{"formula": "aqueous reaction of H3PO4 with Si(NH2)2(OH)–N(SiH3)2 (a molecular model of silicon nitride) to cleave the Si–N linkage", "case": "3 further explicit waters, etchant at 1 mol/L, associative path", "xc": "PBE0-D3(BJ)/SMD//B3LYP-D4", "remark": "this method missed its lab check; probably overstates the barrier, as another protonated group would leave first; ωB97M-V's Si-N barriers are far below those from measured etch rates", "Δ‡G at 25 °C (greatest increase from the reactants or any preceding local minimum, counting those off the path) [kJ/mol]": 48.4, "common logarithm of the transition-state theory (TST) rate per bond per second in 1 molar etchant at 25 °C": 4.3}
{"formula": "HCl-induced Si–Si bond breaking in the water-solvated silicon model cluster SiH3-SiH3", "case": "3 further explicit waters, etchant at 1 mol/L, its parts already together, direct path with no adduct", "xc": "PBE0-D3(BJ)/SMD//B3LYP-D4", "remark": "this method missed its lab check", "ΔG‡(25 °C, largest rise from reactants or any earlier minimum) [kJ/mol]": 131.6, "log10 of the Eyring rate constant per bond (s⁻¹) at 25 °C and 1 M preassociated etchant": -10.3}
{"formula": "Si-Ge bond oxidation in an aqueous medium with HO2⁻ as the oxidant (SiGe represented by a SiH2(OH)-Ge(SiH3)3 cluster)", "case": "3 further explicit waters, etchant at 1 mol/L, multistep oxidation", "xc": "ωB97M-V/C-PCM//B3LYP-D4", "remark": "this method missed its lab check; ωB97M-V's barriers for Ge and SiGe are far above those from measured etch rates", "ΔG‡(25 °C, largest rise from reactants or any earlier minimum) [kJ/mol]": 29.6, "common logarithm of the transition-state theory (TST) rate per bond per second in 1 molar etchant at 25 °C": 7.6}
{"formula": "H2PO4⁻-mediated hydrolysis of the Si–O linkage in the SiO2 model compound Si(OH)2F-OSi(OH)3 under aqueous conditions", "case": "3 further explicit waters, etchant at 1 mol/L, associative path", "xc": "ωB97M-V/C-PCM//B3LYP-D4", "remark": "this method missed its lab check", "ΔG‡(25 °C, largest rise from reactants or any earlier minimum) [kJ/mol]": 68.8, "common logarithm of the transition-state theory (TST) rate per bond per second in 1 molar etchant at 25 °C": 0.7}